First-principles data

According to GGA-PBE, Ba2TiSnO6 in P4/mmm has an energy of formation of -2.63 eV/atom.
At the PBE+U level, Li5Co2Mn5O12 in C2 shows an energy of formation of -1.99 eV/atom.